Simulation summary

Formula & Space group & System & Theory & Calculated direct gap E$_{g}$,dir [eV] \\
\hline
monoclinic HfZrSeS$_{5}$ & Pm, #6 & ultrathin sheet, 1 monolayer & rev-vdW-DF2 & 0.908 \\
HfZrO4 & Pc & (010) surface, 5.0 Å film & HSE06@PBE & 5.293 \\